{"formula": "tetragonal ScZrTe", "sg": "No. 129", "xc": "r²SCAN", "unit-cell parameter a [Å]": 4.119, "cell parameter along the c axis [Å]": 8.059, "D_calc [g/cm3]": 6.406, "mean NN distance [Å]": 2.916}